Relaxed structures from a DFT study of W at the Σ27 (115)[1-10] symmetric tilt grain boundary in fcc Cu

They can include metastable forms and reference structures, such as a clean host or a free molecule. Learned potentials proposed many of the starting structures, and made any amorphous part.

A periodic cell (Cu215W), relaxed in r2SCAN with the first 30 atoms held:
216
Lattice="7.5851 0 0 0 13.1378 0 0 0 24.9664" pbc="T T T"
Cu 0 7.559 0.283
Cu 2.528 7.559 0.283
Cu 5.057 7.559 0.283
Cu 1.264 2.945 0.716
Cu 3.793 2.945 0.716
Cu 6.321 2.945 0.716
Cu 1.264 5.498 1.005
Cu 3.793 5.498 1.005
Cu 6.321 5.498 1.005
Cu 0 10.713 0.956
Cu 2.528 10.713 0.956
Cu 5.057 10.713 0.956
Cu 1.264 12.79 1.396
Cu 3.793 12.79 1.396
Cu 6.321 12.79 1.396
Cu 1.264 6.221 23.57
Cu 3.793 6.221 23.57
Cu 6.321 6.221 23.57
Cu 0 4.144 24.01
Cu 2.528 4.144 24.01
Cu 5.057 4.144 24.01
Cu 1.264 12.067 23.961
Cu 3.793 12.067 23.961
Cu 6.321 12.067 23.961
Cu 1.264 9.514 24.25
Cu 3.793 9.514 24.25
Cu 6.321 9.514 24.25
Cu 0 0.99 24.683
Cu 2.528 0.99 24.683
Cu 5.057 0.99 24.683
Cu 1.26 8.724 2.018
Cu 3.79 8.726 2.018
Cu 6.32 8.724 2.018
Cu 0.003 1.59 2.288
Cu 2.531 1.591 2.289
Cu 5.061 1.59 2.289
Cu 2.526 4.088 2.632
Cu 5.055 4.088 2.633
Cu 7.583 4.085 2.629
Cu 2.522 6.68 2.991
Cu 5.05 6.68 2.99
Cu 7.578 6.68 2.994
Cu 1.264 10.978 3.093
Cu 3.792 10.976 3.092
Cu 6.318 10.978 3.094
Cu 1.265 0.133 3.821
Cu 3.795 0.134 3.82
Cu 6.324 0.133 3.821
Cu 2.519 9.129 4.141
Cu 5.055 9.128 4.14
Cu 7.58 9.135 4.146
Cu 1.261 2.543 4.237
Cu 3.79 2.546 4.235
Cu 6.319 2.543 4.237
Cu 1.255 4.978 4.595
Cu 3.785 4.981 4.596
Cu 6.315 4.978 4.595
Cu 1.251 7.334 5.221
Cu 3.78 7.333 5.221
Cu 6.309 7.334 5.222
Cu 2.527 11.637 5.173
Cu 5.053 11.637 5.174
Cu 7.583 11.634 5.174
Cu 2.524 0.914 5.816
Cu 5.053 0.915 5.815
Cu 7.581 0.911 5.819
Cu 2.518 3.298 6.239
Cu 5.046 3.299 6.24
Cu 7.574 3.299 6.241
Cu 1.256 9.842 6.199
Cu 3.784 9.832 6.176
Cu 6.311 9.842 6.199
Cu 2.509 5.68 6.66
Cu 5.045 5.682 6.66
Cu 7.57 5.678 6.665
Cu 2.514 8.087 7.301
Cu 5.038 8.087 7.301
Cu 7.569 8.085 7.299
Cu 1.257 12.395 7.255
Cu 3.786 12.399 7.255
Cu 6.315 12.396 7.255
Cu 1.247 1.621 7.878
Cu 3.779 1.622 7.881
Cu 6.311 1.621 7.878
Cu 1.245 4.05 8.25
Cu 3.774 4.061 8.238
Cu 6.303 4.051 8.25
Cu 5.031 10.55 8.235
Cu 2.529 10.55 8.233
Cu 7.572 10.552 8.248
Cu 1.241 6.456 8.664
Cu 3.77 6.459 8.66
Cu 6.299 6.457 8.663
Cu 1.25 8.741 9.374
Cu 6.301 8.742 9.373
Cu 3.775 8.754 9.383
Cu 2.52 13.079 9.468
Cu 5.04 13.077 9.468
Cu 7.573 13.069 9.51
Cu 2.516 2.523 9.844
Cu 5.032 2.524 9.842
Cu 7.566 2.513 9.856
Cu 2.504 5.016 10.199
Cu 5.031 5.017 10.198
Cu 7.56 5.012 10.2
Cu 1.284 11.012 10.339
Cu 6.271 11.007 10.344
Cu 3.777 11.022 10.384
Cu 1.237 6.961 11.097
Cu 3.772 6.957 11.09
Cu 6.308 6.963 11.096
Cu 1.266 1.129 11.492
Cu 3.777 1.101 11.479
Cu 6.286 1.129 11.494
Cu 2.509 9.042 11.512
Cu 5.037 9.041 11.512
Cu 7.568 9.083 11.498
Cu 3.769 3.645 11.761
Cu 1.242 3.666 11.771
Cu 6.294 3.666 11.772
Cu 2.528 12.143 12.182
Cu 5.026 12.143 12.18
W 7.57 12.132 12.178
Cu 2.517 5.603 12.765
Cu 5.035 5.606 12.765
Cu 7.569 5.6 12.766
Cu 3.772 10.196 13.219
Cu 6.284 10.154 13.25
Cu 1.261 10.151 13.254
Cu 2.507 2.475 13.451
Cu 5.033 2.474 13.453
Cu 7.562 2.466 13.456
Cu 1.255 7.632 13.514
Cu 6.31 7.635 13.512
Cu 3.783 7.672 13.49
Cu 1.275 0.39 13.899
Cu 3.773 0.374 13.866
Cu 6.272 0.389 13.9
Cu 1.248 4.454 14.527
Cu 3.776 4.463 14.53
Cu 6.305 4.455 14.528
Cu 2.509 11.564 14.778
Cu 5.03 11.564 14.778
Cu 7.561 11.57 14.779
Cu 2.526 9.053 15.149
Cu 5.037 9.054 15.147
Cu 7.573 9.055 15.149
Cu 2.521 6.483 15.509
Cu 5.046 6.484 15.509
Cu 7.576 6.479 15.513
Cu 1.244 2.199 15.593
Cu 3.772 2.187 15.57
Cu 6.3 2.198 15.594
Cu 1.239 13.03 16.309
Cu 3.768 13.032 16.295
Cu 6.298 13.03 16.311
Cu 2.519 4.023 16.666
Cu 5.039 4.023 16.666
Cu 7.572 4.025 16.667
Cu 1.25 10.617 16.733
Cu 3.778 10.621 16.726
Cu 6.307 10.616 16.734
Cu 1.259 8.182 17.108
Cu 3.787 8.183 17.118
Cu 6.313 8.183 17.108
Cu 2.511 1.528 17.655
Cu 5.038 1.528 17.654
Cu 7.568 1.529 17.664
Cu 1.262 5.82 17.734
Cu 3.788 5.827 17.735
Cu 6.314 5.821 17.733
Cu 2.513 12.251 18.299
Cu 5.04 12.252 18.3
Cu 7.569 12.25 18.302
Cu 1.256 3.296 18.732
Cu 3.783 3.295 18.726
Cu 6.311 3.297 18.732
Cu 2.523 9.866 18.736
Cu 5.048 9.866 18.736
Cu 7.578 9.867 18.737
Cu 0 7.479 19.16
Cu 2.526 7.48 19.168
Cu 5.059 7.48 19.168
Cu 1.252 0.77 19.738
Cu 3.779 0.771 19.731
Cu 6.307 0.769 19.737
Cu -0.001 5.063 19.806
Cu 2.53 5.062 19.808
Cu 5.054 5.062 19.808
Cu 1.256 11.549 20.366
Cu 3.784 11.55 20.364
Cu 6.312 11.549 20.367
Cu 1.263 9.113 20.736
Cu 3.792 9.113 20.74
Cu 6.321 9.113 20.736
Cu 2.524 2.576 20.795
Cu 5.049 2.575 20.795
Cu 7.579 2.575 20.795
Cu 1.27 6.699 21.154
Cu 3.8 6.702 21.157
Cu 6.329 6.699 21.154
Cu 1.264 4.404 21.88
Cu 3.792 4.405 21.881
Cu 6.32 4.404 21.879
Cu 2.523 0.11 21.965
Cu 5.049 0.11 21.966
Cu 7.578 0.108 21.965
Cu 2.525 10.658 22.332
Cu 5.055 10.658 22.332
Cu 7.583 10.658 22.335
Cu 0.005 8.16 22.678
Cu 2.532 8.161 22.682
Cu 5.063 8.16 22.682
Cu 1.262 2.148 22.93
Cu 6.318 2.148 22.931
Cu 3.79 2.152 22.934

A periodic cell (Cu215W), relaxed in r2SCAN with the first 30 atoms held:
216
Lattice="7.5851 0 0 0 13.1378 0 0 0 24.9664" pbc="T T T"
Cu 0 7.559 0.283
Cu 2.528 7.559 0.283
Cu 5.057 7.559 0.283
Cu 1.264 2.945 0.716
Cu 3.793 2.945 0.716
Cu 6.321 2.945 0.716
Cu 1.264 5.498 1.005
Cu 3.793 5.498 1.005
Cu 6.321 5.498 1.005
Cu 0 10.713 0.956
Cu 2.528 10.713 0.956
Cu 5.057 10.713 0.956
Cu 1.264 12.79 1.396
Cu 3.793 12.79 1.396
Cu 6.321 12.79 1.396
Cu 1.264 6.221 23.57
Cu 3.793 6.221 23.57
Cu 6.321 6.221 23.57
Cu 0 4.144 24.01
Cu 2.528 4.144 24.01
Cu 5.057 4.144 24.01
Cu 1.264 12.067 23.961
Cu 3.793 12.067 23.961
Cu 6.321 12.067 23.961
Cu 1.264 9.514 24.25
Cu 3.793 9.514 24.25
Cu 6.321 9.514 24.25
Cu 0 0.99 24.683
Cu 2.528 0.99 24.683
Cu 5.057 0.99 24.683
Cu 1.262 8.723 2.025
Cu 3.791 8.725 2.022
Cu 6.319 8.723 2.025
Cu 0.003 1.589 2.285
Cu 2.531 1.591 2.287
Cu 5.061 1.592 2.288
Cu 2.528 4.089 2.63
Cu 5.052 4.089 2.63
Cu 7.582 4.086 2.628
Cu 2.52 6.679 2.989
Cu 5.053 6.678 2.989
Cu 7.579 6.68 2.994
Cu 1.262 10.976 3.091
Cu 3.791 10.977 3.09
Cu 6.32 10.975 3.091
Cu 1.267 0.133 3.817
Cu 3.795 0.135 3.815
Cu 6.323 0.133 3.817
Cu 1.26 2.546 4.231
Cu 3.79 2.545 4.231
Cu 6.32 2.546 4.232
Cu 2.522 9.137 4.153
Cu 5.051 9.136 4.152
Cu 7.58 9.137 4.154
Cu 1.255 4.979 4.592
Cu 3.784 4.976 4.598
Cu 6.315 4.978 4.593
Cu 1.251 7.334 5.222
Cu 3.781 7.329 5.2
Cu 6.31 7.334 5.221
Cu 2.526 11.638 5.167
Cu 5.053 11.638 5.166
Cu 7.583 11.633 5.167
Cu 2.523 0.918 5.808
Cu 5.053 0.918 5.808
Cu 7.58 0.916 5.807
Cu 2.515 3.303 6.234
Cu 5.049 3.303 6.235
Cu 7.575 3.296 6.241
Cu 1.255 9.851 6.21
Cu 3.783 9.851 6.203
Cu 6.311 9.85 6.208
Cu 2.514 5.681 6.659
Cu 5.041 5.682 6.659
Cu 7.57 5.675 6.661
Cu 1.253 12.398 7.24
Cu 3.784 12.413 7.24
Cu 6.317 12.399 7.241
Cu 2.521 8.085 7.285
Cu 5.03 8.085 7.284
Cu 7.568 8.087 7.298
Cu 1.252 1.625 7.871
Cu 3.78 1.646 7.86
Cu 6.308 1.627 7.872
Cu 3.775 4.056 8.244
Cu 5.033 10.58 8.248
Cu 1.248 4.051 8.251
Cu 6.302 4.051 8.251
Cu 2.524 10.581 8.252
Cu 7.571 10.565 8.266
Cu 1.246 6.452 8.657
Cu 3.772 6.462 8.664
Cu 6.297 6.452 8.657
Cu 1.271 8.754 9.353
Cu 3.772 8.766 9.377
Cu 6.27 8.753 9.354
Cu 2.523 13.088 9.438
Cu 5.032 13.091 9.434
Cu 7.57 13.092 9.447
Cu 2.512 2.497 9.855
Cu 5.038 2.499 9.855
Cu 7.567 2.504 9.858
Cu 2.513 4.994 10.201
Cu 5.026 4.995 10.202
Cu 7.562 5.002 10.199
Cu 6.283 11.081 10.347
Cu 1.267 11.081 10.351
Cu 3.777 11.051 10.386
Cu 1.258 6.947 11.078
Cu 6.289 6.946 11.078
Cu 3.774 6.963 11.092
Cu 1.243 1.056 11.474
Cu 3.775 1.055 11.47
Cu 6.308 1.056 11.473
Cu 2.526 9.078 11.522
Cu 5.021 9.077 11.524
W 7.568 9.126 11.524
Cu 1.24 3.642 11.775
Cu 3.769 3.629 11.772
Cu 6.298 3.643 11.775
Cu 2.512 12.125 12.202
Cu 5.038 12.124 12.202
Cu 7.565 12.071 12.196
Cu 2.516 5.599 12.762
Cu 5.033 5.598 12.764
Cu 7.568 5.617 12.762
Cu 1.282 10.219 13.32
Cu 3.769 10.201 13.262
Cu 6.258 10.214 13.322
Cu 2.505 2.42 13.432
Cu 5.033 2.42 13.433
Cu 7.561 2.419 13.429
Cu 1.26 7.666 13.485
Cu 3.781 7.66 13.499
Cu 6.301 7.664 13.488
Cu 1.241 0.342 13.867
Cu 3.775 0.345 13.874
Cu 6.307 0.342 13.869
Cu 1.246 4.422 14.5
Cu 3.774 4.434 14.511
Cu 6.305 4.422 14.5
Cu 2.524 11.587 14.834
Cu 5.016 11.586 14.833
Cu 7.562 11.576 14.817
Cu 5.032 9.05 15.167
Cu 7.569 9.043 15.151
Cu 2.52 9.05 15.166
Cu 2.518 6.465 15.492
Cu 5.046 6.464 15.494
Cu 7.574 6.462 15.49
Cu 1.242 2.173 15.565
Cu 3.771 2.18 15.564
Cu 6.299 2.174 15.566
Cu 1.239 13.031 16.319
Cu 3.769 13.05 16.337
Cu 6.297 13.032 16.319
Cu 2.514 4.008 16.65
Cu 5.042 4.009 16.649
Cu 7.571 4.01 16.647
Cu 1.247 10.609 16.742
Cu 6.304 10.608 16.742
Cu 3.775 10.613 16.755
Cu 1.252 8.169 17.109
Cu 3.783 8.164 17.115
Cu 6.313 8.167 17.109
Cu 2.505 1.537 17.66
Cu 5.043 1.537 17.661
Cu 7.567 1.534 17.655
Cu 1.259 5.81 17.725
Cu 3.786 5.805 17.734
Cu 6.314 5.809 17.725
Cu 2.51 12.249 18.314
Cu 5.041 12.248 18.314
Cu 7.569 12.25 18.311
Cu 1.253 3.304 18.725
Cu 3.783 3.3 18.726
Cu 6.312 3.305 18.724
Cu 2.518 9.861 18.746
Cu 5.047 9.86 18.745
Cu 7.575 9.863 18.741
Cu 2.525 7.473 19.165
Cu 5.056 7.472 19.165
Cu 7.582 7.473 19.162
Cu 1.252 0.771 19.737
Cu 3.779 0.772 19.737
Cu 6.306 0.772 19.736
Cu 2.526 5.06 19.81
Cu 5.056 5.06 19.809
Cu 7.583 5.066 19.808
Cu 1.255 11.548 20.372
Cu 6.312 11.548 20.372
Cu 3.784 11.551 20.376
Cu 1.261 9.109 20.739
Cu 3.79 9.112 20.744
Cu 6.32 9.109 20.739
Cu 2.522 2.577 20.794
Cu 5.051 2.578 20.793
Cu 7.579 2.579 20.789
Cu 1.269 6.699 21.156
Cu 3.798 6.699 21.155
Cu 6.326 6.699 21.156
Cu 1.262 4.404 21.882
Cu 3.792 4.404 21.881
Cu 6.322 4.404 21.882
Cu 2.521 0.109 21.969
Cu 5.05 0.109 21.968
Cu 7.578 0.111 21.963
Cu 2.524 10.656 22.336
Cu 5.056 10.656 22.336
Cu 7.582 10.656 22.336
Cu 0.004 8.158 22.682
Cu 2.532 8.159 22.683
Cu 5.061 8.159 22.682
Cu 1.261 2.148 22.93
Cu 3.79 2.148 22.931
Cu 6.319 2.148 22.93

A periodic cell (Cu215W), relaxed in r2SCAN with the first 30 atoms held:
216
Lattice="7.5851 0 0 0 13.1378 0 0 0 24.9664" pbc="T T T"
Cu 0 7.559 0.283
Cu 2.528 7.559 0.283
Cu 5.057 7.559 0.283
Cu 1.264 2.945 0.716
Cu 3.793 2.945 0.716
Cu 6.321 2.945 0.716
Cu 1.264 5.498 1.005
Cu 3.793 5.498 1.005
Cu 6.321 5.498 1.005
Cu 0 10.713 0.956
Cu 2.528 10.713 0.956
Cu 5.057 10.713 0.956
Cu 1.264 12.79 1.396
Cu 3.793 12.79 1.396
Cu 6.321 12.79 1.396
Cu 1.264 6.221 23.57
Cu 3.793 6.221 23.57
Cu 6.321 6.221 23.57
Cu 0 4.144 24.01
Cu 2.528 4.144 24.01
Cu 5.057 4.144 24.01
Cu 1.264 12.067 23.961
Cu 3.793 12.067 23.961
Cu 6.321 12.067 23.961
Cu 1.264 9.514 24.25
Cu 3.793 9.514 24.25
Cu 6.321 9.514 24.25
Cu 0 0.99 24.683
Cu 2.528 0.99 24.683
Cu 5.057 0.99 24.683
Cu 1.262 8.726 2.026
Cu 3.79 8.728 2.024
Cu 6.318 8.724 2.026
Cu 0.002 1.598 2.286
Cu 2.529 1.592 2.283
Cu 5.061 1.591 2.283
Cu 2.525 4.095 2.63
Cu 5.056 4.096 2.631
Cu 7.583 4.095 2.633
Cu 2.522 6.687 2.993
Cu 5.051 6.686 2.994
Cu 7.579 6.687 2.997
Cu 1.262 10.981 3.089
Cu 3.79 10.983 3.089
Cu 6.319 10.98 3.089
Cu 1.262 0.143 3.811
Cu 3.792 0.141 3.818
Cu 6.324 0.142 3.812
Cu 1.264 2.558 4.23
Cu 3.79 2.551 4.213
Cu 6.316 2.557 4.23
Cu 2.522 9.146 4.155
Cu 5.05 9.146 4.155
Cu 7.579 9.144 4.154
Cu 1.257 4.994 4.602
Cu 3.786 4.987 4.594
Cu 6.316 4.994 4.602
Cu 1.25 7.349 5.231
Cu 3.78 7.345 5.217
Cu 6.31 7.349 5.231
Cu 7.581 11.643 5.16
Cu 2.518 11.651 5.161
Cu 5.057 11.651 5.16
Cu 2.523 0.934 5.806
Cu 5.049 0.933 5.805
Cu 7.579 0.93 5.799
Cu 2.53 3.318 6.224
Cu 5.036 3.315 6.224
Cu 7.575 3.315 6.227
Cu 1.251 9.865 6.213
Cu 3.781 9.883 6.198
Cu 6.311 9.867 6.213
Cu 2.519 5.702 6.663
Cu 5.036 5.7 6.662
Cu 7.571 5.7 6.682
Cu 1.252 12.418 7.228
Cu 3.782 12.418 7.231
Cu 6.312 12.417 7.227
Cu 2.522 8.121 7.294
Cu 5.028 8.122 7.294
Cu 7.567 8.108 7.313
Cu 1.253 1.638 7.862
Cu 6.305 1.635 7.862
Cu 3.778 1.651 7.875
Cu 1.261 4.059 8.23
Cu 6.289 4.054 8.233
Cu 3.776 4.075 8.255
Cu 2.511 10.603 8.259
Cu 5.043 10.604 8.26
Cu 7.57 10.598 8.264
Cu 1.279 6.499 8.669
Cu 3.773 6.484 8.676
Cu 6.264 6.495 8.667
Cu 1.248 8.797 9.377
Cu 3.772 8.796 9.371
Cu 6.297 8.796 9.376
Cu 2.511 13.102 9.434
Cu 5.045 13.102 9.435
Cu 7.571 13.068 9.425
Cu 2.509 2.518 9.872
Cu 5.041 2.518 9.87
Cu 7.568 2.461 9.856
Cu 2.529 5.023 10.238
Cu 5.014 5.022 10.24
W 7.565 5.008 10.251
Cu 1.251 11.075 10.382
Cu 3.776 11.093 10.37
Cu 6.302 11.076 10.382
Cu 1.262 7.039 11.12
Cu 3.775 7.017 11.099
Cu 6.287 7.04 11.115
Cu 1.247 1.015 11.472
Cu 3.775 1.041 11.477
Cu 6.303 1.016 11.474
Cu 2.518 9.138 11.498
Cu 5.026 9.139 11.497
Cu 7.564 9.128 11.498
Cu 1.261 3.578 11.843
Cu 3.771 3.617 11.809
Cu 6.282 3.577 11.842
Cu 2.516 12.091 12.218
Cu 5.036 12.093 12.217
Cu 7.569 12.089 12.221
Cu 2.511 5.609 12.758
Cu 5.04 5.609 12.759
Cu 7.566 5.629 12.792
Cu 1.243 10.168 13.263
Cu 3.77 10.174 13.273
Cu 6.296 10.171 13.262
Cu 2.522 2.359 13.467
Cu 5.018 2.358 13.466
Cu 7.563 2.363 13.464
Cu 1.25 7.662 13.518
Cu 3.779 7.655 13.499
Cu 6.306 7.667 13.513
Cu 1.25 0.306 13.885
Cu 3.775 0.298 13.893
Cu 6.301 0.306 13.886
Cu 1.248 4.391 14.495
Cu 3.776 4.397 14.49
Cu 6.305 4.391 14.495
Cu 2.5 11.532 14.818
Cu 5.037 11.533 14.817
Cu 7.561 11.534 14.812
Cu 2.515 9.034 15.163
Cu 5.04 9.034 15.161
Cu 7.57 9.039 15.165
Cu 2.517 6.439 15.479
Cu 5.049 6.441 15.479
Cu 7.575 6.441 15.492
Cu 1.245 2.147 15.582
Cu 6.296 2.147 15.582
Cu 3.772 2.15 15.597
Cu 1.237 13.001 16.325
Cu 3.767 13.003 16.322
Cu 6.297 13 16.325
Cu 2.514 3.997 16.643
Cu 5.043 3.998 16.641
Cu 7.57 3.992 16.642
Cu 1.247 10.588 16.753
Cu 3.776 10.588 16.752
Cu 6.304 10.587 16.753
Cu 1.256 8.149 17.112
Cu 3.784 8.145 17.108
Cu 6.309 8.148 17.112
Cu 2.507 1.507 17.667
Cu 5.04 1.506 17.667
Cu 7.566 1.51 17.662
Cu 1.258 5.792 17.727
Cu 3.786 5.792 17.723
Cu 6.314 5.791 17.729
Cu 2.512 12.23 18.317
Cu 5.038 12.23 18.318
Cu 7.568 12.23 18.319
Cu 1.254 3.288 18.717
Cu 3.782 3.287 18.716
Cu 6.309 3.288 18.717
Cu 2.52 9.843 18.747
Cu 5.046 9.843 18.748
Cu 7.576 9.844 18.747
Cu 2.527 7.457 19.164
Cu 5.053 7.456 19.165
Cu 7.583 7.458 19.162
Cu 1.249 0.757 19.743
Cu 3.779 0.758 19.74
Cu 6.309 0.758 19.742
Cu 2.528 5.047 19.809
Cu 5.053 5.047 19.809
Cu 7.583 5.048 19.806
Cu 1.257 11.535 20.376
Cu 3.784 11.537 20.379
Cu 6.311 11.537 20.376
Cu 1.262 9.099 20.742
Cu 3.789 9.1 20.743
Cu 6.319 9.1 20.742
Cu 2.522 2.569 20.789
Cu 5.051 2.57 20.789
Cu 7.579 2.571 20.789
Cu 1.268 6.691 21.154
Cu 3.797 6.689 21.158
Cu 6.327 6.691 21.155
Cu 1.264 4.398 21.881
Cu 3.792 4.396 21.884
Cu 6.321 4.398 21.881
Cu 2.522 0.103 21.967
Cu 5.051 0.103 21.965
Cu 7.578 0.103 21.97
Cu 2.525 10.65 22.34
Cu 5.054 10.651 22.339
Cu 7.582 10.652 22.337
Cu 0.004 8.155 22.683
Cu 2.532 8.155 22.683
Cu 5.06 8.155 22.683
Cu 1.261 2.145 22.929
Cu 3.791 2.145 22.931
Cu 6.319 2.146 22.93

A slab (Cu215W), relaxed in r2SCAN with the first 30 atoms held:
216
Lattice="7.5851 0 0 0 13.1378 0 0 0 37.52" pbc="T T F"
Cu 1.266 6.223 17.369
Cu 3.794 6.223 17.369
Cu 6.323 6.223 17.369
Cu 1.266 12.188 17.697
Cu 3.794 12.188 17.697
Cu 6.323 12.188 17.697
Cu 0.002 4.132 17.846
Cu 2.53 4.132 17.846
Cu 5.058 4.132 17.846
Cu 1.266 9.626 17.923
Cu 3.794 9.626 17.923
Cu 6.323 9.626 17.923
Cu 0.002 1.092 18.563
Cu 2.53 1.092 18.563
Cu 5.058 1.092 18.563
Cu 0.002 7.661 18.952
Cu 2.53 7.661 18.952
Cu 5.058 7.661 18.952
Cu 1.266 3.057 19.593
Cu 3.794 3.057 19.593
Cu 6.323 3.057 19.593
Cu 0.002 10.701 19.669
Cu 2.53 10.701 19.669
Cu 5.058 10.701 19.669
Cu 1.266 5.619 19.819
Cu 3.794 5.619 19.819
Cu 6.323 5.619 19.819
Cu 1.266 12.792 20.146
Cu 3.794 12.792 20.146
Cu 6.323 12.792 20.146
Cu 2.512 5.336 6.496
Cu 5.04 5.336 6.496
Cu 7.568 5.335 6.495
Cu 1.251 9.745 7.047
Cu 3.779 9.744 7.048
Cu 6.307 9.744 7.047
Cu 2.514 2.807 7.162
Cu 5.043 2.807 7.162
Cu 7.571 2.807 7.162
Cu 1.255 0.559 7.467
Cu 3.783 0.559 7.466
Cu 6.312 0.559 7.467
Cu 1.249 7.219 7.538
Cu 3.778 7.219 7.539
Cu 6.306 7.219 7.538
Cu 2.514 11.551 8.202
Cu 5.043 11.551 8.202
Cu 7.571 11.551 8.202
Cu 1.248 4.644 8.419
Cu 3.777 4.644 8.42
Cu 6.305 4.644 8.419
Cu 2.515 8.922 8.935
Cu 5.045 8.922 8.935
Cu 7.573 8.922 8.934
Cu 1.248 2.262 9.216
Cu 3.776 2.262 9.216
Cu 6.304 2.262 9.216
Cu 2.515 6.474 9.625
Cu 5.043 6.474 9.625
Cu 7.572 6.474 9.625
Cu 1.249 13.013 9.819
Cu 3.778 13.013 9.818
Cu 6.307 13.013 9.819
Cu 1.255 10.633 10.335
Cu 3.784 10.633 10.334
Cu 6.313 10.633 10.334
Cu 2.515 4.001 10.492
Cu 5.044 4.001 10.492
Cu 7.572 4.001 10.491
Cu 1.255 8.225 10.974
Cu 3.784 8.224 10.974
Cu 6.312 8.225 10.974
Cu 2.517 1.517 11.255
Cu 5.045 1.517 11.255
Cu 7.574 1.517 11.255
Cu 1.258 5.775 11.681
Cu 3.786 5.775 11.681
Cu 6.314 5.775 11.681
Cu 2.521 12.274 11.888
Cu 5.049 12.274 11.888
Cu 7.577 12.275 11.89
Cu 2.526 9.915 12.443
Cu 5.054 9.914 12.443
Cu 7.582 9.915 12.444
Cu 1.258 3.222 12.522
Cu 3.787 3.223 12.522
Cu 6.316 3.222 12.522
Cu 2.527 7.496 12.996
Cu 5.055 7.496 12.996
Cu 7.584 7.495 12.997
Cu 1.257 0.788 13.369
Cu 3.785 0.789 13.369
Cu 6.313 0.788 13.37
Cu 0 4.985 13.67
Cu 2.528 4.985 13.671
Cu 5.057 4.985 13.671
Cu 1.264 11.583 14.012
Cu 3.791 11.583 14.014
Cu 6.319 11.583 14.012
Cu 1.267 9.148 14.482
Cu 3.795 9.148 14.482
Cu 6.323 9.148 14.482
Cu 2.526 2.527 14.598
Cu 5.054 2.527 14.598
Cu 7.583 2.526 14.601
Cu 1.269 6.678 14.954
Cu 3.798 6.678 14.953
Cu 6.326 6.678 14.954
Cu 2.524 0.13 15.627
Cu 5.052 0.13 15.628
Cu 7.581 0.129 15.628
Cu 1.264 4.363 15.723
Cu 3.793 4.364 15.724
Cu 6.322 4.364 15.723
Cu 0.001 10.746 16.029
Cu 2.529 10.745 16.031
Cu 5.058 10.745 16.031
Cu 0.006 8.187 16.426
Cu 2.534 8.186 16.424
Cu 5.063 8.186 16.424
Cu 1.263 2.101 16.737
Cu 3.791 2.099 16.735
Cu 6.319 2.101 16.737
Cu 1.262 8.669 20.78
Cu 3.791 8.665 20.783
Cu 6.321 8.668 20.78
Cu 0.006 1.617 21.09
Cu 2.533 1.62 21.091
Cu 5.064 1.619 21.091
Cu 0.001 4.176 21.487
Cu 2.529 4.177 21.486
Cu 5.058 4.177 21.485
Cu 1.263 10.933 21.79
Cu 3.793 10.927 21.793
Cu 6.324 10.932 21.791
Cu 2.521 6.698 21.892
Cu 5.054 6.698 21.891
Cu 7.581 6.698 21.896
Cu 3.796 0.102 22.547
Cu 1.269 0.109 22.563
Cu 6.324 0.108 22.563
Cu 2.521 9.1 22.92
Cu 5.058 9.1 22.919
Cu 7.582 9.093 22.923
Cu 1.266 2.578 23.036
Cu 3.794 2.578 23.03
Cu 6.323 2.578 23.036
Cu 1.261 5.013 23.508
Cu 3.79 5.015 23.5
Cu 6.319 5.013 23.508
Cu 2.529 11.555 23.847
Cu 5.052 11.554 23.846
Cu 7.583 11.551 23.84
Cu 3.785 7.365 24.141
Cu 1.258 7.356 24.151
Cu 6.311 7.357 24.152
Cu 2.535 0.921 24.511
Cu 5.046 0.92 24.509
Cu 7.583 0.923 24.516
Cu 1.258 9.797 25.001
Cu 3.785 9.789 25.002
Cu 6.314 9.796 25.001
Cu 2.529 3.344 25.067
Cu 5.05 3.345 25.067
Cu 7.582 3.345 25.074
Cu 2.527 5.711 25.624
Cu 5.042 5.712 25.623
Cu 7.577 5.706 25.632
Cu 1.257 12.34 25.835
Cu 3.785 12.343 25.845
Cu 6.314 12.338 25.835
Cu 2.515 8.088 26.269
Cu 5.047 8.089 26.268
Cu 7.573 8.084 26.26
Cu 1.268 1.65 26.531
Cu 3.785 1.648 26.549
Cu 6.3 1.647 26.532
Cu 2.514 10.575 27.039
Cu 5.047 10.574 27.039
Cu 7.574 10.566 27.038
Cu 1.281 4.08 27.178
Cu 3.787 4.052 27.189
Cu 6.292 4.078 27.177
Cu 1.251 6.448 27.709
Cu 3.779 6.439 27.697
Cu 6.306 6.446 27.707
Cu 2.514 13.035 27.907
Cu 5.046 13.035 27.908
Cu 7.572 13.032 27.897
Cu 1.247 8.826 28.307
Cu 3.779 8.83 28.307
Cu 6.31 8.826 28.306
Cu 2.528 2.336 28.616
Cu 5.031 2.338 28.616
W 7.573 2.395 28.666
Cu 1.249 11.2 29.121
Cu 3.778 11.21 29.119
Cu 6.307 11.2 29.121
Cu 2.523 4.982 29.338
Cu 5.033 4.978 29.335
Cu 7.573 4.978 29.327
Cu 1.253 0.607 30.033
Cu 3.778 0.606 30.002
Cu 6.305 0.607 30.032
Cu 1.251 7.128 30.06
Cu 3.782 7.116 30.054
Cu 6.31 7.128 30.059
Cu 2.518 9.356 30.363
Cu 5.042 9.358 30.364
Cu 7.573 9.361 30.373
Cu 3.777 3.169 30.496
Cu 1.27 3.209 30.609
Cu 6.286 3.213 30.606
Cu 2.517 11.853 31.068
Cu 5.037 11.855 31.067
Cu 7.569 11.854 31.066
